Task: estimate the MACE-MPA-0+D3(BJ) (machine-learned potential) result for AuCu$_7$O$_4$ in P2/m.
Answer: volume 13.2 Å³/atom

Q: What does MACE-MPA-0+D3(BJ) (machine-learned potential) give for ScTaO$_4$ in Cmc2$_1$ (under uniaxial strain of +2.4% in the [100] direction, other dimensions fixed)?
A: The energy relative to the unstrained cell is 5.894 meV/atom and the uniaxial stress, positive in tension is 6.061 GPa.

Q: What does rVV10 give for ReTi3S7Te in P3m1?
A: The density of states within about 0.4 eV of the Fermi level is 0.636 states/eV per atom, the spin polarisation near the Fermi level is 4.89 % and the largest spin moment on one atom is 0.152 μB.

Task: estimate the DFT-PBE result for Mg$_2$HfSiO$_6$ in R3 (+1.2% [0001] uniaxial strain).
Answer: mean transverse strain -0.167 %